DFT results

At the DFT (r2SCAN) level, VNiGa (I4mm, #107) shows a ρλ product along the least favorable axis of 19.0 ×10⁻¹⁶ Ω m².

According to DFT (r2SCAN), o-MAX TiMo<sub>2</sub>AlC<sub>2</sub> has a ρλ product along the least favorable axis of 32.5 ×10⁻¹⁶ Ω m².

According to r2SCAN+rVV10, ZrTaSe<sub>4</sub> (C2/m, #12) has a ρλ product along the least favorable axis of 198 ×10⁻¹⁶ Ω m².

At the DFT (r2SCAN) level, Y3Ni19B10 (C2/m) shows a ρλ product along the least favorable axis of 26.7 ×10⁻¹⁶ Ω m².

According to DFT (r2SCAN), Y5SnS4 (I4/m) has a ρλ product along the least favorable axis of 20.8 ×10⁻¹⁶ Ω m².

At the DFT (r2SCAN) level, Sc<sub>5</sub>Pd<sub>4</sub>Pt (P4/mmm, #123) shows a ρλ product along the least favorable axis of 10.4 ×10⁻¹⁶ Ω m².

According to DFT (r2SCAN), Sc2RhGa (P4/mmm) has a ρλ product along the least favorable axis of 11.7 ×10⁻¹⁶ Ω m².

At the DFT (r2SCAN) level, orthorhombic MgMoB4 (Immm, #71) shows a ρλ product along the least favorable axis of 33.3 ×10⁻¹⁶ Ω m².